r²SCAN+rVV10 run on 6-atom ruthenium nucleus on α-cristobalite SiO2(101) bearing 4.9 single (non-geminal) silanols per nm² (remark: this method missed its lab check; reactions weren't searched for, so a lower one may exist) finished: energy of a surface-bond-breaking form relative to the ground-state intact form = -1.06 eV
DFT-PBEsol run on 3-atom Ni cluster on clean beta-phase Mo2N(001) (remark: the same calculation in r2SCAN+rVV10 missed its lab check; reactions weren't searched for, so a lower one may exist) finished: energy of a surface-bond-breaking form relative to the ground-state intact form = -0.49 eV
r²SCAN+rVV10 run on Cu_4 adsorbed on Si0.5Ge0.5(100)-(2×1) with two H atoms per surface dimer, one at each end (remark: this method missed its lab check; reactions weren't searched for, so a lower one may exist) finished: energy of a surface-bond-breaking form relative to the ground-state intact form = -1.18 eV
r²SCAN+rVV10 run on a 5-atom Mo cluster on monolayer WS2 (remark: this method missed its lab check; reactions weren't searched for, so a lower one may exist) finished: energy of a surface-bond-breaking form relative to the ground-state intact form = -1.88 eV
r²SCAN+rVV10 run on 3-atom W cluster on β-Si3N4(10-10) with 4.5 NH2 and 4.5 NH per nm² (remark: this method missed its lab check; reactions weren't searched for, so a lower one may exist) finished: energy of a surface-bond-breaking form relative to the ground-state intact form = -0.44 eV
r²SCAN+rVV10 run on Co_5 cluster adsorbed on Al(111) (remark: this method missed its lab check; reactions weren't searched for, so a lower one may exist) finished: energy of a surface-bond-breaking form relative to the ground-state intact form = -1.73 eV
r²SCAN+rVV10 run on a 3-atom Mo cluster on bare TiC(100) (remark: this method missed its lab check; reactions weren't searched for, so a lower one may exist) finished: energy of a surface-bond-breaking form relative to the ground-state intact form = -0.22 eV
r²SCAN+rVV10 run on adsorbed Mo cluster of size n = 3 on an isolated MoS2 monolayer with a 1/16 fraction of S vacancies in its top S plane (remark: this method missed its lab check; reactions weren't searched for, so a lower one may exist) finished: energy of a surface-bond-breaking form relative to the ground-state intact form = -2.08 eV
DFT-PBEsol run on W_3 cluster adsorbed on Ti(0001) (remark: the slab's magnetism may be an artefact; the same calculation in r2SCAN+rVV10 missed its lab check; reactions weren't searched for, so a lower one may exist) finished: energy of a surface-bond-breaking form relative to the ground-state intact form = -0.89 eV
r²SCAN+rVV10 run on Cu_4 cluster on Si(100)-(2×1) with H on both dimer atoms, one apiece (remark: this method missed its lab check; reactions weren't searched for, so a lower one may exist) finished: energy of a surface-bond-breaking form relative to the ground-state intact form = -0.94 eV
r²SCAN+rVV10 run on GaN(10-10)-supported Ti_6 cluster (bare support) (remark: this method missed its lab check; reactions weren't searched for, so a lower one may exist) finished: energy of a surface-bond-breaking form relative to the ground-state intact form = -5.23 eV
r²SCAN+rVV10 run on 6-atom Rh nanocluster on a single-layer 1T-SnS2 nanosheet (remark: this method missed its lab check; reactions weren't searched for, so a lower one may exist) finished: energy of a surface-bond-breaking form relative to the ground-state intact form = -3.84 eV
r²SCAN+rVV10 run on 6-atom Ta cluster on TiN(111) capped by 1 ML O occupying the N sites of the following layer (remark: an idealized termination; this method missed its lab check; reactions weren't searched for, so a lower one may exist) finished: energy of a surface-bond-breaking form relative to the ground-state intact form = -2.52 eV
r²SCAN+rVV10 run on Mo_5 on hydroxylated α-Al2O3(0001) (15.3 bridging OH nm⁻²) (remark: this method missed its lab check; reactions weren't searched for, so a lower one may exist) finished: energy of a surface-bond-breaking form relative to the ground-state intact form = -1.44 eV
DFT-PBEsol run on Ta_5 on clean tetragonal W2N(001) (β-Mo2N structure) (remark: the surface is metastable, as it has a lower form; the same calculation in r2SCAN+rVV10 missed its lab check; reactions weren't searched for, so a lower one may exist) finished: energy of a surface-bond-breaking form relative to the ground-state intact form = -2.45 eV